Computed values

the dissociative attachment process e + MoOF4 → F⁻ + MoOF3 in the gas phase was studied in B2GP-PLYP-D3(BJ)//ωB97X-D3(BJ) (remark: not checked against measurements), where its thermochemical threshold energy at 0 K equals 1.10 eV.
the gas-phase dissociative electron attachment e⁻ + IF6 → IF5⁻ + F was studied in PBE0-D3(BJ)//ωB97X-D3(BJ) (remark: not checked against measurements), where its thermochemical threshold energy at 0 K equals -1.47 eV.
Within r2SCAN-D4//ωB97X-D3(BJ), the gas-phase dissociative ionization e⁻ + HN3 → NNN⁺ + H + 2 e⁻ (parent molecule: hydrazoic acid) is found to have a thermochemical threshold energy at 0 K of 14.66 eV.
Within r2SCAN-D4//ωB97X-D3(BJ), the gas-phase ion-pair formation e⁻ + GaH3(thf) → GaH2(thf)⁺ + H⁻ + e⁻ (thf: tetrahydrofuran) (remark: not checked against measurements) is found to have a thermochemical threshold energy at 0 K of 8.08 eV.
Within PBE0-D3(BJ)//ωB97X-D3(BJ), the gas-phase dissociative electron attachment e⁻ + ZnCpMe → ZnMe + Cp⁻ (remark: not checked against measurements) is found to have a thermochemical threshold energy at 0 K of 1.24 eV.
MoF3⁻ formation by electron attachment to gas-phase MoF4 with loss of a neutral fluorine atom was studied in B2GP-PLYP-D3(BJ)//ωB97X-D3(BJ) (remark: not checked against measurements; a ground state's spin is unsure), where its thermochemical threshold energy at 0 K equals 3.29 eV.
Within CCSD(T)//ωB97X-D3(BJ), F⁺ fragment ion production via e⁻ + CuF2 → CuF + F⁺ + 2e⁻ in the gas phase (remark: not checked against measurements) is found to have a thermochemical threshold energy at 0 K of 21.11 eV.
Within r2SCAN-D4//ωB97X-D3(BJ), the gas-phase dissociative ionization e⁻ + SeMe(CF3) → Se(CF3)⁺ + CH3 + 2 e⁻ (remark: not checked against measurements) is found to have a thermochemical threshold energy at 0 K of 12.52 eV.
the gas-phase dissociative electron attachment e⁻ + Co(CO)2(NO)(NCMe) → Co(CO)2(NCMe)⁻ + NO (NCMe: acetonitrile) was studied in B2GP-PLYP-D3(BJ)//ωB97X-D3(BJ) (remark: not checked against measurements; the double hybrid and the other functionals disagree), where its thermochemical threshold energy at 0 K equals -2.24 eV.
the dissociative attachment process e + RuOI2 → O⁻ + RuI2 in the gas phase was studied in PBE0-D3(BJ)//ωB97X-D3(BJ) (remark: not checked against measurements; a ground state's spin is unsure), where its thermochemical threshold energy at 0 K equals 2.85 eV.
the gas-phase dissociative ionization e⁻ + InMe(iBu) → InMe + iBu⁺ (rearranged) + 2 e⁻ was studied in PBE0-D3(BJ)//ωB97X-D3(BJ) (remark: not checked against measurements), where its thermochemical threshold energy at 0 K equals 7.40 eV.
Within ωB97M-V//ωB97X-D3(BJ), the gas-phase dissociative electron attachment e⁻ + SiCpH3 → SiCpH2⁻ (rearranged) + H (remark: not checked against measurements) is found to have a thermochemical threshold energy at 0 K of 2.25 eV.
Within CCSD(T)//ωB97X-D3(BJ), the gas-phase ion-pair formation e⁻ + Ta(NtBu)H3 → TaH3⁻ + NtBu⁺ (rearranged) + e⁻ (remark: not checked against measurements) is found to have a thermochemical threshold energy at 0 K of 12.11 eV.
the gas-phase dissociative ionization e⁻ + GaCl2(NEt2) → GaCl(NEt2)⁺ + Cl + 2 e⁻ was studied in r2SCAN-D4//ωB97X-D3(BJ) (remark: not checked against measurements), where its thermochemical threshold energy at 0 K equals 11.02 eV.
Within ωB97M-V//ωB97X-D3(BJ), the gas-phase ion-pair formation e⁻ + PCl2(OSiMe3) → PCl2⁻ + OSiMe3⁺ (rearranged) + e⁻ (remark: not checked against measurements) is found to have a thermochemical threshold energy at 0 K of 8.79 eV.
Within ωB97M-V//ωB97X-D3(BJ), the gas-phase electron–TaHCl2 collision process yielding the TaHCl⁺ fragment ion, a neutral Cl atom and 2 free electrons (remark: not checked against measurements) is found to have a thermochemical threshold energy at 0 K of 12.74 eV.
Within ωB97M-V//ωB97X-D3(BJ), the gas-phase dissociative electron attachment e⁻ + SeH(OiPr) → SeH⁻ + OiPr (remark: not checked against measurements) is found to have a thermochemical threshold energy at 0 K of 0.08 eV.
Within B2GP-PLYP-D3(BJ)//ωB97X-D3(BJ), electron-impact ion-pair formation from gas-phase GeH2(NH2) giving GeH(NH2)⁺ and H⁻ (remark: not checked against measurements) is found to have a thermochemical threshold energy at 0 K of 9.79 eV.
Within r2SCAN-D4//ωB97X-D3(BJ), the dissociative attachment process e + CHF2CHF → H⁻ + CHF2CF in the gas phase (parent molecule: 1,2,2-trifluoroethyl radical) (remark: not checked against measurements) is found to have a thermochemical threshold energy at 0 K of 3.68 eV.
the gas-phase electron–VOF collision process yielding the VF⁺ fragment ion, a neutral O atom and 2 free electrons was studied in ωB97M-V//ωB97X-D3(BJ) (remark: not checked against measurements; unsure, as CCSD(T) disagrees), where its thermochemical threshold energy at 0 K equals 13.60 eV.
Br⁺ fragment ion production via e⁻ + SiClBr → SiCl + Br⁺ + 2e⁻ in the gas phase was studied in B2GP-PLYP-D3(BJ)//ωB97X-D3(BJ) (remark: not checked against measurements), where its thermochemical threshold energy at 0 K equals 15.37 eV.
Within r2SCAN-D4//ωB97X-D3(BJ), dissociative ionization of gaseous YCl2(NCO) to YCl2⁺ + NCO + 2e⁻ by electron impact (remark: not checked against measurements) is found to have a thermochemical threshold energy at 0 K of 11.74 eV.
the process e⁻ + FeO(OH)2 → FeO(OH) + OH⁻ (dissociative attachment, gas phase) was studied in ωB97M-V//ωB97X-D3(BJ) (remark: not checked against measurements; the double hybrid and the other functionals disagree; a ground state's spin is unsure), where its thermochemical threshold energy at 0 K equals 1.09 eV.
Within B2GP-PLYP-D3(BJ)//ωB97X-D3(BJ), electron-impact ion-pair formation from gas-phase InBrI giving InI⁺ and Br⁻ (remark: not checked against measurements) is found to have a thermochemical threshold energy at 0 K of 7.01 eV.